Simulation summary

cubic ZnIn2S4 (space group Fd-3m) by r2SCAN shifted to the HSE06 gap => direct optical absorption coefficient α at λ = 589 nm 0.00 per μm, ideal solar cell efficiency for a 0.5 μm thick absorber with direct absorption only 7.3 %
ZnAu2Br4 (space group I-42m) by HSE06 => theoretical bandgap energy 1.89 eV
HfZrPd2Cu2In2 (space group P-4m2) by r2SCAN => Hf-5d N(EF) per eV per Hf atom 0.74, Zr-4d N(EF) per eV per Zr atom 0.83, Pd-4d N(EF) per eV per Pd atom 0.15, Cu-3d N(EF) per eV per Cu atom 0.13, In-5s N(EF) per eV per In atom 0.014, In-5p N(EF) per eV per In atom 0.24
ZnFeP2O7 (space group P-1) by r2SCAN+U => electron effective mass mn* (density of states) 0.59 m_e, effective conduction band density of states (300 K) 1.1e+19 per cm³, spacing of the two lowest conduction bands in the spin channel of the CBM 0.32 eV, mdh* 26 m_e, effective valence band density of states (300 K) 3.3e+21 per cm³, energy offset ΔE to the next same-spin valence band 0.23 eV